Simulation summary

Fr2Se2S in Cmc2_1 | PBEsol | Debye temperature ΘD from the average sound velocity: 90.59 K
CaNbO3 in R3c | MACE-MPA-0 (machine-learned potential) | elastic modulus C44: 80.66 GPa | Poisson's ratio (Voigt–Reuss–Hill average): 0.332 | longitudinal wave velocity of the polycrystalline aggregate: 7.479 km/s | isotropic aggregate VS: 3.748 km/s | Debye temperature ΘD from the average sound velocity: 534.7 K
CaFe2Al3 in P4/mmm | TM | mean density of states in a window of roughly ±0.2 eV centred on EF: 0.534 states/eV per atom | spin polarization near EF: -10.87 % | largest atomic spin magnetic moment: 1.800 Bohr magnetons
TiNiP in P-6m2 | r2SCAN | V/N: 13 Å³ per atom
LaHf2Ga2 in I4/mmm | PET-OMat-S (machine-learned potential) | V/N: 23 Å³ per atom
InAl3N3As in R3m | r2SCAN | cell parameter a: 3.384 angstrom | c: 34.58 angstrom | calculated density: 4.541 g/cm^3 | mean nearest-neighbor separation: 1.999 angstrom | shortest bond length from Al to its first coordination sphere: 1.845 angstrom | distance from Al to its farthest first-shell neighbor: 2.024 angstrom
Rb2HfBr4I2 in C2/m, +2.4% uniaxial strain along [010] | r2SCAN | distance from I to its farthest first-shell neighbor: 2.868 angstrom | mean ε_trans: -0.628 %
ZnAgCu in I4mm | HISS+SOC | mean density of states in a window of roughly ±0.2 eV centred on EF: 0.236 states/eV per atom | ⟨vF⟩: 13.02 10⁵ m/s
YTiHfIr2 in I-4m2, lattice parameters set to YTiNbIr2 values | LDA | theoretical energy band gap: 0.0 eV
Pb2HfO4 in P4_2/mbc | PBEsol | V/N: 18 Å³ per atom
Ca4N2ClI in R-3m, -1.2% (11-20) biaxial strain | GAM | elastic strain energy: 2.457 meV atom⁻¹ | average in-plane stress (tensile positive): -1.356 GPa
In4GaPAs4 in Imm2 | HSE06 | theoretical energy band gap: 0.6 eV